Simulation summary

## aluminum and tantalum co-doped HfO$_2$, monoclinic P21/c polymorph, 3.12% and 3.12% of cation sites respectively, fully relaxed Hf$_{30}$AlTaO$_{64}$ supercell, one special quasi-random structure
r2SCAN meta-GGA results
mean static dielectric constant at fixed strain: 18.1
smallest eigenvalue of the static ε$_r$ tensor at zero strain change: 14.9
median principal value of the static relative permittivity tensor, constant strain: 18.7
ε$_{max}$^S (static, largest principal value): 20.5

## monoclinic ZrO$_2$ (P21/c) alloyed with Si at 6.25% of the metal sites, +3% biaxial strain relative to the polar phase's (111) plane, lowest-energy orientation for this phase, one Zr$_{30}$Si$_2$O$_{64}$ SQS cell
DFT (PBEsol) results
remark: not checked against measurements
mean static dielectric constant at fixed strain: 22.2
static ε^S$_{33}$ in the film frame, long axis at ~55° and twofold axis at ~55° to the film normal, normal within the obtuse monoclinic angle: 21.8
mean optical dielectric constant: 5.33
smallest eigenvalue of the static ε$_r$ tensor at zero strain change: 17.9
median principal value of the static relative permittivity tensor, constant strain: 23.8
ε$_{max}$^S (static, largest principal value): 25.0

## HfO$_2$:Sc (6.25 cat%) in the monoclinic P21/c phase with compensating V_O on 1.56% of sites, -3% biaxial strain relative to the polar phase's (001) plane, lowest-energy orientation for this phase, one Hf$_{30}$Sc$_2$O$_{63}$ SQS cell
r2SCAN+rVV10 results
remark: not checked against measurements
mean static dielectric constant at fixed strain: 16.1
out-of-plane static permittivity at fixed strain, long axis along the film normal and twofold axis in plane: 14.4
mean optical dielectric constant: 4.60
smallest eigenvalue of the static ε$_r$ tensor at zero strain change: 13.9
median principal value of the static relative permittivity tensor, constant strain: 16.8
ε$_{max}$^S (static, largest principal value): 17.7

## tetragonal Hf$_{0.5}$Zr$_{0.5}$O$_2$ in P42/nmc with Sn at 6.25% of the cation sites and uncompensated O vacancies at 3.12% of the O sites, fully relaxed Hf$_{15}$Zr$_{15}$Sn$_2$O$_{62}$ supercell, one special quasi-random structure
DFT (PBEsol) results
remark: the same calculation in r2SCAN+rVV10 missed its lab check
mean static dielectric constant at fixed strain: 43.2
smallest eigenvalue of the static ε$_r$ tensor at zero strain change: 20.7
median principal value of the static relative permittivity tensor, constant strain: 49.5
ε$_{max}$^S (static, largest principal value): 59.4

## tetragonal (P42/nmc) Hf0.5Zr0.5O2 with Ga on 6.25% of the cation sites and compensating vacancies on 1.56% of the O sites, clamped to the polar phase's (111) plane at +3% biaxial strain, in its own lowest orientation, one quasi-random Hf15Zr15Ga2O63 cell
DFT-LDA results
remark: the same calculation in r2SCAN+rVV10 missed its lab check; the tetragonal cell is distorted, and is tetragonal only on average
mean static dielectric constant at fixed strain: 40.6
clamped static out-of-plane κ for a fourfold axis about 55° to the film normal: 30.5
smallest eigenvalue of the static ε$_r$ tensor at zero strain change: 19.2
median principal value of the static relative permittivity tensor, constant strain: 35.1
ε$_{max}$^S (static, largest principal value): 67.6

## periodically repeated stack of (001)-oriented TiO$_2$ and SnO$_2$ layers on a common anatase lattice, 2 and 2 cation planes in turn, stress-free, space group Pmma, the ideal anatase cell's axes a ≤ b, single domain at 0 K and fixed strain
DFT-LDA results
remark: the same calculation in r2SCAN+rVV10 missed its lab check
average static dielectric constant: 40.6
zero-frequency relative permittivity along the layer normal: 13.5
total (electronic + ionic) dielectric constant along a: 50.3
b-axis static dielectric constant: 58.0
total (ionic + electronic) dielectric constant in the c direction: 13.5

## P42/nmc tetragonal HfO$_2$, Nd on 18.8% of cation sites, compensating O vacancies on 4.69% of O sites, fully relaxed Hf$_{26}$Nd$_6$O$_{61}$ supercell, one special quasi-random structure
DFT-LDA results
remark: the same calculation in r2SCAN+rVV10 missed its lab check; the tetragonal cell is distorted, and is tetragonal only on average; nearer to cubic than to tetragonal
mean static dielectric constant at fixed strain: 28.2
smallest eigenvalue of the static ε$_r$ tensor at zero strain change: 24.2
median principal value of the static relative permittivity tensor, constant strain: 28.1
ε$_{max}$^S (static, largest principal value): 32.3

## Sr-site-substituted SrTiO$_3$ in the perovskite structure (4 Ca per 8 f.u.), one quasi-random cell, (001) film at +3% biaxial strain, space group Pm, pseudocubic axes a ≤ b, single domain at 0 K and fixed strain
DFT (PBEsol) results
remark: the same calculation in r2SCAN+rVV10 missed its lab check; the perovskite cell's tilts and polarity may come from its cation order; for one orientation of the dopants; the cell is polar, so this may be a frozen ferroelectric's response; omits the quantum motion that keeps real SrTiO3 non-polar
average static dielectric constant: 41.3
static k value in the film thickness direction: 47.1
total (electronic + ionic) dielectric constant along a: 29.3
b-axis static dielectric constant: 47.5
total (ionic + electronic) dielectric constant in the c direction: 47.1

## monoclinic HfO$_2$ of space group P21/c with a cation-site Zr fraction of 25%, dopants filling adjacent cation planes in sequence normal to the polar phase's b axis, Hf$_{24}$Zr$_8$O$_{64}$ supercell, zero stress
r2SCAN meta-GGA results
mean static dielectric constant at fixed strain: 18.2
smallest eigenvalue of the static ε$_r$ tensor at zero strain change: 15.0
median principal value of the static relative permittivity tensor, constant strain: 18.9
ε$_{max}$^S (static, largest principal value): 20.7

## Hf$_{0.5}$Zr$_{0.5}$O$_2$:Bi (12.5 cat%) in the monoclinic P21/c phase with compensating V_O on 3.12% of sites, fully relaxed Hf$_{14}$Zr$_{14}$Bi$_4$O$_{62}$ supercell, one special quasi-random structure
r2SCAN+rVV10 results
mean static dielectric constant at fixed strain: 21.1
smallest eigenvalue of the static ε$_r$ tensor at zero strain change: 17.3
median principal value of the static relative permittivity tensor, constant strain: 21.3
ε$_{max}$^S (static, largest principal value): 24.6

## rutile TiO2 with 1 Ga for Ti and 1 Ta for Ti in 8 formula units, lowest arrangement found, stress-free, space group Cm, the ideal rutile cell's axes a ≤ b, single domain at 0 K and fixed strain
DFT-LDA results
remark: the same calculation in r2SCAN+rVV10 missed its lab check; the cell is polar, so this may be a frozen ferroelectric's response; undoped rutile TiO2 comes out much too soft
average static dielectric constant: 121
total (electronic + ionic) dielectric constant along a: 131
b-axis static dielectric constant: 131
total (ionic + electronic) dielectric constant in the c direction: 101

## polar orthorhombic (Pca21) ZrO$_2$ with Te on 12.5% of the cation sites, fully relaxed Zr$_{28}$Te$_4$O$_{64}$ supercell, one special quasi-random structure
DFT-LDA results
mean static dielectric constant at fixed strain: 28.1
static dielectric tensor component ε$_{11}$ at fixed strain, with 1 along the long axis a: 27.9
static dielectric constant along b at fixed strain: 30.2
clamped static relative permittivity along the polar axis c: 26.1

## perovskite CaZrO3, (001) film at -2% biaxial strain, space group P21/m, pseudocubic axes a ≤ b, single domain at 0 K and fixed strain
r2SCAN+rVV10 with PBEsol's Born charges and ε∞ results
remark: not checked against measurements
average static dielectric constant: 33.0
static k value in the film thickness direction: 35.3
total (electronic + ionic) dielectric constant along a: 22.8
b-axis static dielectric constant: 40.8
total (ionic + electronic) dielectric constant in the c direction: 35.3

## ZrO$_2$:(Ta,N) in the polar Pca2₁ phase, 12.5% cation-site Ta and 6.25% anion-site N, fully relaxed Zr$_{28}$Ta$_4$O$_{60}$N$_4$ supercell, one special quasi-random structure
r2SCAN meta-GGA results
mean static dielectric constant at fixed strain: 27.3
static dielectric tensor component ε$_{11}$ at fixed strain, with 1 along the long axis a: 22.6
static dielectric constant along b at fixed strain: 28.7
clamped static relative permittivity along the polar axis c: 30.7

## monoclinic ZrO$_2$ (P21/c) with 6.25% of its metal sites occupied by Ge and 3.12% of its O sites empty, the vacancies being uncompensated, fully relaxed Zr$_{30}$Ge$_2$O$_{62}$ supercell, one special quasi-random structure
HSE06 hybrid DFT results
remark: not checked against measurements
mean static dielectric constant at fixed strain: 19.6
mean optical dielectric constant: 4.59
smallest eigenvalue of the static ε$_r$ tensor at zero strain change: 17.1
median principal value of the static relative permittivity tensor, constant strain: 20.1
ε$_{max}$^S (static, largest principal value): 21.4

## ZrO$_2$:Zn (3.12 cat%) in the monoclinic P21/c phase with compensating V_O on 1.56% of sites, fully relaxed Zr$_{31}$ZnO$_{63}$ supercell, one special quasi-random structure
r2SCAN+rVV10 results
mean static dielectric constant at fixed strain: 19.6
smallest eigenvalue of the static ε$_r$ tensor at zero strain change: 16.2
median principal value of the static relative permittivity tensor, constant strain: 20.6
ε$_{max}$^S (static, largest principal value): 21.9